formula & space group & case & functional & result \\
\hline
monoclinic FeNi$_{3}$LiO$_{5}$ & Cm & transition: Néel & PBE+U linear response, mean field & mean-field Néel temperature by linear response 389 K \\
MnTe & Pnma & - & r2SCAN linear response, mean field & mean-field Néel temperature by linear response 564 K \\
tetragonal PdNiK$_{2}$F$_{6}$ & P4/mmm & transition: Néel & r2SCAN linear response & mean-field Néel temperature by linear response 763 K; Curie-Weiss temperature by linear response -708 K; magnon bandwidth by linear response 285 meV; magnon speed by linear response 80.0 km/s \\
Na2FeSe2 & Ibam & transition: Néel & r2SCAN linear response, mean field & mean-field Néel temperature by linear response 671 K \\
orthorhombic K$_{2}$Ca$_{2}$CuO$_{8}$C$_{2}$ & Cmce & - & r2SCAN linear response, mean field & mean-field Néel temperature by linear response 425 K \\
cubic FeCsO$_{2}$ & Fd-3m & - & r2SCAN linear response & mean-field Néel temperature by linear response 1784 K \\
rock-salt CoO & Fm-3m & - & r2SCAN linear response, mean field & mean-field Néel temperature by linear response 490 K \\
orthorhombic NiFeO$_{5}$P & Pnma & transition: Néel & r2SCAN+U linear response & mean-field Néel temperature by linear response 342 K; Curie-Weiss temperature by linear response -328 K \\
tetragonal Mn$_{3}$Li$_{2}$Te$_{4}$ & I-42m & transition: Néel & r2SCAN linear response & mean-field Néel temperature by linear response 793 K; Curie-Weiss temperature by linear response -1045 K; magnon bandwidth by linear response 139 meV \\
orthorhombic MoI$_{2}$Cl & Cmcm & - & r2SCAN linear response, mean field & mean-field Néel temperature by linear response 511 K \\
Ac2NiO4 & Immm & - & r2SCAN linear response, mean field & mean-field Néel temperature by linear response 412 K \\
tetragonal FeSmN$_{2}$ & P4/mmm & - & r2SCAN linear response, mean field & mean-field Néel temperature by linear response 800 K \\
PtRuF6 & R-3 & - & r2SCAN linear response, mean field & mean-field Néel temperature by linear response 365 K \\
tetragonal MnK$_{2}$Cl$_{5}$ & P4/mmm & - & r2SCAN linear response, mean field & mean-field Néel temperature by linear response 262 K \\
cubic Ni$_{2}$BaF$_{6}$ & Fm-3m & transition: Néel & r2SCAN linear response & mean-field Néel temperature by linear response 413 K; Curie-Weiss temperature by linear response -421 K; magnon bandwidth by linear response 114 meV; magnon speed by linear response 39.9 km/s \\
monoclinic CuFeO$_{5}$As & C2/c & transition: Néel & r2SCAN linear response & mean-field Néel temperature by linear response 315 K; Curie-Weiss temperature by linear response -253 K; magnon speed by linear response 21.3 km/s \\